Task: estimate the DD-PBE0 on HSE06 geometries result for Ca on Hf's site next to S on O's site in monoclinic HfO2 (space group P21/c) (charge -1, spin 1/2, on the O site with 3 Hf at a mean 2.08 Å, about C1 symmetry, nucleus: Hf with 6 O at 2.03 to 2.20 Å and 1 S at 2.47 Å, 2.47 Å from the atom with the most spin) (remark: this charge is never the stable one; the isotropic part lacks core polarization).
Answer: A_iso(¹⁷⁷Hf) -13.3 MHz and ¹⁷⁷Hf anisotropic hyperfine parameter b (A∥ = a + 2b) -0.72 MHz

Task: estimate the r2SCAN on HSE06 geometries result for the F–C complex (F_O–C_O) in HfZrO4 (HZO) (space group Pc) (polar orthorhombic phase, Hf and Zr in alternate (001) planes, charge 0, spin 1/2, on the O site with 1 Hf and 2 Zr at a mean 2.11 Å and the O site with 2 Hf and 2 Zr at a mean 2.19 Å, about C1 symmetry, nucleus: Hf with 6 O at 2.07 to 2.31 Å and 1 C at 2.26 Å, 2.26 Å from the atom with the most spin) (remark: this charge is never the stable one; the isotropic part lacks core polarization).
Answer: A_iso(¹⁷⁷Hf) 78.0 MHz and ¹⁷⁷Hf anisotropic hyperfine parameter b (A∥ = a + 2b) 12.7 MHz

Task: estimate the DD-PBE0 on HSE06 geometries result for P on Si's site next to a vacancy of Si in HfSiO4 (space group I41/amd) (charge 0, spin 1/2, about C1 symmetry, nucleus: Hf with 8 O at 1.96 to 2.41 Å, 3.18 Å from the atom with the most spin) (remark: the isotropic part lacks core polarization).
Answer: A_iso(¹⁷⁷Hf) -5.39 MHz and ¹⁷⁷Hf anisotropic hyperfine parameter b (A∥ = a + 2b) -0.23 MHz